| crystal | case | theory | remark | Ru 3d5/2 core-electron binding energy (CEBE) from EF on a scale anchored to one measured line [eV] | XPS chemical shift of Ru 3d5/2 from the substrate component [eV] |
|---|---|---|---|---|---|
| Ru(0001) (clean surface) | surface Ru atom (bonded to 9 Ru, and to F of the adsorbate; level with the adsorbate-free surface's top heavy atom; one of 11 alike) beside the adsorbed product of the step WF4* → WF3* + F* (earlier: WF6 dissociates at its bond to F, then the fragment gives F to the face), θ = 0.99 nm⁻² | RPBE ΔSCF on r²SCAN+rVV10 geometries | its lab check passed, but had no case like this; the product may have lower forms | 279.75 | -0.24 |